Simulation summary

At the r2SCAN+rVV10 level, AgAu2F8 [P-1] shows a compression modulus of 37 GPa.
According to r²SCAN, Y2Ga7 [P-3m1] has an unscreened plasma energy of the conduction electrons of 4.85 eV, a minimum unscreened ħω_p over polarizations of 4.11 eV, a lowest plasmon excitation energy of 14.17 eV, a plasmonic quality factor −ε_1/ε_2 at 633 nm of 0.26, a percentage of solar radiation absorbed by an opaque slab of 31 % and a daylight transmittance of a 10 nm film of 14 %.